Li5Ni3N3 [P-62m] by r2SCAN => imaginary part of the interband dielectric function at 3 eV 3.6, imaginary part of the interband dielectric function at 5 eV 4.0
Ag2Sn [C2/m] by r2SCAN => imaginary part of the interband dielectric function at 0.5 eV 83, imaginary part of the interband dielectric function at 0.75 eV 70, imaginary part of the interband dielectric function at 1 eV 50, imaginary part of the interband dielectric function at 1.25 eV 34, imaginary part of the interband dielectric function at 1.5 eV 24, imaginary part of the interband dielectric function at 2 eV 16
Ti2NiP2 [P6_3/mmc] by r2SCAN => imaginary part of the interband dielectric function at 0.5 eV 60, imaginary part of the interband dielectric function at 0.75 eV 49, imaginary part of the interband dielectric function at 1 eV 40, imaginary part of the interband dielectric function at 1.25 eV 33, imaginary part of the interband dielectric function at 1.5 eV 27, imaginary part of the interband dielectric function at 2 eV 15
Pt14CuGe [Cmmm] by r2SCAN => imaginary part of the interband dielectric function at 0.5 eV 130, imaginary part of the interband dielectric function at 0.75 eV 71, imaginary part of the interband dielectric function at 1 eV 46, imaginary part of the interband dielectric function at 1.25 eV 32, imaginary part of the interband dielectric function at 1.5 eV 27, imaginary part of the interband dielectric function at 2 eV 18
In3Ga9Al2 [Immm] by r2SCAN => imaginary part of the interband dielectric function at 3 eV 8.0, imaginary part of the interband dielectric function at 5 eV 1.6
LiRhPtGa [F-43m] by r2SCAN => imaginary part of the interband dielectric function at 0.5 eV 14, imaginary part of the interband dielectric function at 0.75 eV 16, imaginary part of the interband dielectric function at 1 eV 19, imaginary part of the interband dielectric function at 1.25 eV 19, imaginary part of the interband dielectric function at 1.5 eV 22, imaginary part of the interband dielectric function at 2 eV 19
Ca5AgGa4 [P4/mmm] by r2SCAN => imaginary part of the interband dielectric function at 0.5 eV 52, imaginary part of the interband dielectric function at 0.75 eV 27, imaginary part of the interband dielectric function at 1 eV 17, imaginary part of the interband dielectric function at 1.25 eV 15, imaginary part of the interband dielectric function at 1.5 eV 18, imaginary part of the interband dielectric function at 2 eV 8.6
Sr2Ir2AlSi [P4mm] by r2SCAN => imaginary part of the interband dielectric function at 0.5 eV 1.4, imaginary part of the interband dielectric function at 0.75 eV 4.4, imaginary part of the interband dielectric function at 1 eV 32, imaginary part of the interband dielectric function at 1.25 eV 26, imaginary part of the interband dielectric function at 1.5 eV 18, imaginary part of the interband dielectric function at 2 eV 12
K3Ag2Br7 [I4/mmm] by r²SCAN+rVV10 => imaginary part of the interband dielectric function at 0.5 eV 7.2, imaginary part of the interband dielectric function at 0.75 eV 7.7, imaginary part of the interband dielectric function at 1 eV 7.9, imaginary part of the interband dielectric function at 1.25 eV 6.1, imaginary part of the interband dielectric function at 1.5 eV 2.0, imaginary part of the interband dielectric function at 2 eV 0.97
W2RhIr9 [P4/mmm] by r2SCAN => imaginary part of the interband dielectric function at 0.5 eV 157, imaginary part of the interband dielectric function at 0.75 eV 76, imaginary part of the interband dielectric function at 1 eV 58, imaginary part of the interband dielectric function at 1.25 eV 61, imaginary part of the interband dielectric function at 1.5 eV 55, imaginary part of the interband dielectric function at 2 eV 42
SrAl3 [P63/mmc] by r2SCAN => imaginary part of the interband dielectric function at 3 eV 14, imaginary part of the interband dielectric function at 5 eV 3.8
YPdSn [P-62m] by r2SCAN => imaginary part of the interband dielectric function at 0.5 eV 37, imaginary part of the interband dielectric function at 0.75 eV 26, imaginary part of the interband dielectric function at 1 eV 20, imaginary part of the interband dielectric function at 1.25 eV 14, imaginary part of the interband dielectric function at 1.5 eV 13, imaginary part of the interband dielectric function at 2 eV 13
BiNi2Te3 [R-3m] by r²SCAN+rVV10 => imaginary part of the interband dielectric function at 0.5 eV 62, imaginary part of the interband dielectric function at 0.75 eV 36, imaginary part of the interband dielectric function at 1 eV 33, imaginary part of the interband dielectric function at 1.25 eV 34, imaginary part of the interband dielectric function at 1.5 eV 21, imaginary part of the interband dielectric function at 2 eV 16
Ca8IrGa2 [C2/m] by r2SCAN => imaginary part of the interband dielectric function at 3 eV 6.7, imaginary part of the interband dielectric function at 5 eV 4.0
YPd8In2 [C2/m] by r2SCAN => imaginary part of the interband dielectric function at 0.5 eV 85, imaginary part of the interband dielectric function at 0.75 eV 55, imaginary part of the interband dielectric function at 1 eV 37, imaginary part of the interband dielectric function at 1.25 eV 26, imaginary part of the interband dielectric function at 1.5 eV 21, imaginary part of the interband dielectric function at 2 eV 17
Pd8In2P [Immm] by r2SCAN => imaginary part of the interband dielectric function at 0.5 eV 79, imaginary part of the interband dielectric function at 0.75 eV 45, imaginary part of the interband dielectric function at 1 eV 34, imaginary part of the interband dielectric function at 1.25 eV 27, imaginary part of the interband dielectric function at 1.5 eV 24, imaginary part of the interband dielectric function at 2 eV 17